DFT results

Formula, Symmetry, System, Method, Remark, Result
RbN2, "I4/mmm, tetragonal", -, DFT-PBEsol, -, lowest zone-center optical phonon frequency (negative if imaginary) 166.4 cm^-1
Sr3Nb2O8, R-3m, -, DFT-r2SCAN, -, lowest zone-center optical phonon frequency (negative if imaginary) -104.1 cm^-1
ScGaO3, "Cm, monoclinic", -, DFT-r2SCAN, -, computed smallest direct gap 3.545 eV
Ge8S2Se5Te, "Pm, monoclinic", "+2% uniaxial strain along [100], other dimensions held", DFT (LDA), -, harmonic average of the effective mass of holes over crystal directions 0.474 m_e
RuNi3Si4, "Pm, monoclinic", "+1% biaxial strain in the (001) plane, other dimensions held", DFT-PBE, -, average nearest-neighbor distance 2.337 Å; minimum first-shell distance around Si 2.315 Å; longest Si bond length in the first coordination shell 2.666 Å
Ti2CuAl, "Pmmm, orthorhombic", -, DFT-PBE, -, mean density of states in a window of roughly ±0.2 eV centred on EF 1.013 states/eV per atom
PbSnPAs, "R3m, rhombohedral", -, RPBE+D3, -, computed band gap 0.6 eV
La2Au4CdGe, "R-3m, rhombohedral", +0.8% biaxial strain in the (10-10) plane, DFT-PBEsol, -, unit-cell parameter a 4.756 Å; cell length c 27.02 Å; density ρ 11.66 g/cm³; average nearest-neighbor distance 2.909 Å; minimum first-shell distance around Au 2.851 Å; longest Au bond length in the first coordination shell 3.615 Å
barium boride, "Pm-3m, cubic", +3% biaxial strain in the (111) plane, DFT-r2SCAN, -, lowest zone-center optical phonon frequency (negative if imaginary) 157.3 cm^-1
GaBNP, "P-6m2, hexagonal", -0.5% biaxial strain in the (0001) plane, DFT (LDA), -, conduction-band effective mass 0.19 m_e
Fe3AlH, "Pm-3m, cubic", -, LAK, -, total magnetic moment per atom 1.6 μB per atom
Pt3Zn5, Pmm2, -, MACE-MPA-0 (machine-learned potential), -, V/N 15 A^3/atom
W2Si3C5, I-4m2, -, r2SCAN+rVV10, "doubtful: the average over energy may be far from the value at the Fermi level itself, and can even change the other way", mean density of states in a window of roughly ±0.2 eV centred on EF 0.309 states/eV per atom
Bi2Sb2S3Te3, R3m, +3% biaxial strain in the (001) plane, PBE+D3(BJ), -, "strain energy Es 12.56 meV atom⁻¹; average in-plane normal stress (+ tensile, − compressive) 2.315 GPa"
HgZn5Se6, Pm, -, HSE06@PBE, -, computed band gap 1.6 eV
CuH2, "P4_2/mnm, tetragonal", -, PBE+D3, doubtful: it relaxed to a cell whose proportions differ from the given one's by over 8%, ΔHf 0.3 eV/atom